Computed values

| Formula | Symmetry | Method | Mean atoms-in-molecules (AIM) charge on Zr [e] | Mean atoms-in-molecules (AIM) charge on Ni [e] | Mean atoms-in-molecules (AIM) charge on Sn [e] |
|---|---|---|---|---|---|
| Sn2NiZr6 | P-62m, No. 189 | r2SCAN | 0.95 | -2.18 | -1.77 |